First-principles data

Cu substituting for Si at the Σ5 (210)[001] symmetric tilt grain boundary in diamond-cubic Si, substituting on the most open Si site, charge 0, one solute atom per 0.99 nm²
functional: r²SCAN
remark: not checked against measurements
segregation energy from a substitutional site in bulk Si (negative if bound): -0.32 eV